Calculated properties

- gaseous TaF3, name: tantalum trifluoride: ωB97M-V//ωB97X-D3(BJ) weight of Ta-centered 5d orbitals in the vertical-ionization hole orbital 56 %, weight of Ta-centered 6s orbitals in the vertical-ionization hole orbital 42 %, r_rms (ionized orbital, vertical ionization) 1.5 angstrom